According to HSE06+D3(BJ), Sb_Se (site 1 of 2) in trigonal Sn3S4Se2 in P3m1 (substitution level 1/14) (remark: doubtful: it includes the strain energy of another functional's geometry) has a substitutional energy of 2.4 eV.

According to DFT-HSE06, Fe_Ni in tetragonal MgNi2P2 in I4/mmm (substitution level 1/10) has a substitutional energy of 1.4 eV.